Simulation summary

| formula | system | functional | remark | vertical emission energy if radiative (electron capture at charge 0) [eV] | vertical photoionization energy (electron release from charge -1) [eV] | vertical emission energy if radiative (hole capture at charge -1) [eV] | vertical photoionization energy (hole release from charge 0) [eV] |
|---|---|---|---|---|---|---|---|
| diamond (C) | Be_{C}-Hᵢ, net magnetization 1 μB (q = 0), 0 μB (q = -1) | hybrid DFT (HSE06) | such energies were too low in their lab check | 4.16 | 4.76 | 0.54 | 1.14 |